DFT results

Calculations on In2GaAs2Sb(100) [Imm2, #44] (8.8 Å thick film) with PBE yield a γ_surf of 0.44 J/m^2.
Calculations on the (100) surface of TaNiAl2 [I-4m2] (7.6 Å film) with EAM (force field) yield a γ_surf of 1.31 J/m^2.
With PBEsol, we obtain for the (11-20) surface of LiSbTe2 [R-3m] (6.4 Å film) a γ_surf of 0.53 J/m^2.
With PBEsol, we obtain for TiN(001) (6.3 Å thick film) a γ_surf of 1.49 J/m^2.
Calculations on the (100) surface of In3P2Sb [Imm2] (8.6 Å film) with CHGNet 0.3.0 (machine-learned potential) yield a γ_surf of 0.16 J/m^2.
Calculations on PtPdGeSi(010) [P21/m, #11] (5.4 Å thick film) with PBEsol yield a γ_surf of 1.50 J/m^2.
With r2SCAN, we obtain for TiHfCN(11-20) [R3m, #160] (9.4 Å thick film) a γ_surf of 3.35 J/m^2.
With PET-OMAD-S (machine-learned potential), we obtain for the (010) surface of HfTaNbC3 [Imm2] (4.5 Å film) a γ_surf of 1.79 J/m^2.
With PBEsol+D3(BJ), we obtain for InGa2P2As(010) [Imm2, #44] (4.0 Å thick film) (remark: doubtful: it includes the strain energy of another functional's geometry) a γ_surf of 0.84 J/m^2.
With PBE, we obtain for AlZr(11-20) [P-6m2, #187] (10.8 Å thick film) a γ_surf of 1.25 J/m^2.
Calculations on Al4GeO8(001) [C2/m, #12] (7.6 Å thick film) with MACE-MPA-0 (machine-learned potential) yield a γ_surf of 1.14 J/m^2.
With PET-MAD-S 1.6 (machine-learned potential), we obtain for Pb3S2Se(11-20) [P-3m1, #164] (8.4 Å thick film) a γ_surf of 0.28 J/m^2.